DFT results

When Gd2NiIn8 [P4/mmm] is calculated with PBE+U, the max. atomic spin moment m_s is 6.940 Bohr magnetons.
We ran DFT (PBE) on rhombohedral Na3Fe3PdO8 [R-3m, no. 166] (remark: not the ground state; doubtful: the cells may be in different spin or electronic states, so their differences needn't come from the stated change) and found that its max. atomic spin moment m_s is 4.060 Bohr magnetons.
When Na3MnCPO7 [P21/m] (+0.8% uniaxial strain along [010]) is calculated with DFT (PBEsol), the max. atomic spin moment m_s is 4.376 Bohr magnetons, the ΔE vs. the undeformed cell is 0.145 meV atom⁻¹ and the uniaxial tensile stress (negative in compression) is 0.650 GPa.
When La2FeAlO6 [P4/mmm] is calculated with HSEsol (remark: doubtful), the max. atomic spin moment m_s is 1.715 Bohr magnetons.
When hexagonal Mn3Zn9Si [P63/mmc, no. 194] is calculated with DFT (PBE), the max. atomic spin moment m_s is 2.440 Bohr magnetons.
When Fe3NiO4 [Pmmm] (+2% biaxial strain in the (001) plane, other dimensions held) is calculated with DFT-LDA, the max. atomic spin moment m_s is 3.663 Bohr magnetons.
When orthorhombic CdFeTi2O6 [Pmc21, no. 26] is calculated with r2SCAN meta-GGA, the max. atomic spin moment m_s is 3.670 Bohr magnetons.
We ran PBE+U on orthorhombic Sr4ScMn2O9 [Fmm2, no. 42] and found that its max. atomic spin moment m_s is 3.580 Bohr magnetons.
We ran DFT (PBEsol) on monoclinic Li2MnFeO4 [P2, no. 3] (uniaxial strain ε = +1.5% along [010]) and found that its max. atomic spin moment m_s is 3.570 Bohr magnetons, its ΔE vs. the undeformed cell is 0.664 meV atom⁻¹ and its uniaxial tensile stress (negative in compression) is 1.804 GPa.
When NaLiCr2F8 [Immm] (+2.4% biaxial strain in the (100) plane, other dimensions held) is calculated with DFT (PBEsol), the max. atomic spin moment m_s is 2.330 Bohr magnetons, the ΔE vs. the undeformed cell is 4.250 meV atom⁻¹ and the average of the two in-plane principal stresses (tension taken as positive) is 2.244 GPa.
When orthorhombic InNiZrF7 [Cmcm, no. 63] is calculated with PBE+U, the max. atomic spin moment m_s is 1.860 Bohr magnetons.
When rhombohedral Ba3ScNiO6 [R-3c, no. 167] is calculated with PBE+U, the max. atomic spin moment m_s is 1.510 Bohr magnetons.